| crystal | space group | theory | remark | theoretical band-gap energy [eV] |
|---|---|---|---|---|
| YbGePCl | R3m, no. 160 | r2SCAN+rVV10 | 4f levels left out | 1.30 |